Calculated properties

Crystal  Case  Functional  Remark  lg of the substrate-to-substrate uptake rate ratio, W(110) divided by Si$_{3}$N$_{4}$, T = 150 °C  lg of the substrate-to-substrate uptake rate ratio, W(110) divided by Si$_{3}$N$_{4}$, T = 250 °C
bare W(110) surface versus an amorphous Si$_{3}$N$_{4}$ surface with 4.3 NH$_{2}$ per nm² and 4.3 NH per nm²  initial uptake of tetrakis(dimethylamido)hafnium after the inhibitor trichloro(propyl)silane (100 Pa; a layer with a one-molecule gap in each cell wherever it stays), precursor partial pressure 10 Pa  transition-state theory on optB88-vdW//r2SCAN+rVV10 (no better than guessing on published processes)  r2SCAN+rVV10 missed its lab check on sticking probabilities; first steps on ideal surfaces, not a film's selectivity; one patch of a glass that a learned potential made; the slab has a lower form; this approach missed its lab check on selectivity; uptake on Si3N4 may be too low; uptake on W(110) is rough  16.0  15.0